DFT results

At the r2SCAN+rVV10 level, Mg2ZnI6(10-11) in P-31m, trigonal shows a surface energy γ of 0.20 J/m2.

According to HSE06 defect energies in mass action, MoS2–20% WS2 solid solution with 10^20.26 cm⁻³ Nb doping, grown at 1100 °C (anion share 0.9) has a log₁₀ of the valence-band hole concentration in cm⁻³ of 19.46, a log₁₀ of the solute saturation concentration in cm⁻³ of 20.69 and a supersaturation of the dopant of -0.431 eV.

According to r²SCAN, CaSi2B2O8 in Pnma has an enthalpy of formation of -2.99 eV atom⁻¹.

At the r²SCAN level, ZnAl in P4/nmm shows an enthalpy of formation of 0.02 eV atom⁻¹.

According to r²SCAN, Y2NiCu in Fm-3m has a ρ of 6.26 g/cm³, an E_hull (compound itself excluded from the hull) of 49 meV/atom, a cohesion energy of 4.46 eV atom⁻¹ and a Fermi-level density of states of 0.75 per eV per atom.

At the r2SCAN+rVV10 level, Tl2ZrB6O12 in R-3 shows an enthalpy of formation of -2.55 eV atom⁻¹.

According to r²SCAN, RbPt2Ge2 in I4/mmm has a net magnetization of 0.00 μ_B/atom.

According to r2SCAN+rVV10, CsPtGe3 in I4mm, tetragonal has an enthalpy of formation of -0.17 eV atom⁻¹.

According to the study of doping limits (r2SCAN+rVV10, against HSE06's band edges), K2PtBr4 in P4/mmm, tetragonal has a p-type Fermi-level pinning energy above the valence-band maximum of 0.32 eV, an n-type doping limit below the CBM of 0.79 eV and a minimum of the electron and hole doping limits of 0.32 eV.

At the golden rule with model ε(q) on k·p from HSE with spin-orbit coupling, exact exchange interpolated by composition level, GaInSb2 at a strain of −2% shows a log₁₀ of the direct e-e-h Auger–Meitner coefficient Cn of -27.32 cm⁶/s.

At the r²SCAN level, Ba2Ca2Ti2O7(O2) in Pc shows a mean atomic volume of 13.9 A^3/atom.

At the PBEsol level, Si: silicon with 1 C, 1 N and 2 H added, and 1 Si removed, in charge state −1, structure fd80bd shows an E_rel (start = 0) of 0.05 eV.

According to r²SCAN, LaIrZnSnSi(101) in P4/nmm, tetragonal has a workfunction of 3.10 eV.

When Tl2O (R-3m) is measured, the formation enthalpy is -42.7 kcal/mol (298 K). At the HSE06+D3 level, Tl2O in R-3m shows an enthalpy of formation of -0.49 eV atom⁻¹.

According to HSE06+D3, ZnInIO6 in P321, trigonal has an enthalpy of formation of -1.00 eV atom⁻¹.

At the GGA-PBE level, fluorite-type AuIn2(110) shows a workfunction of 4.17 eV.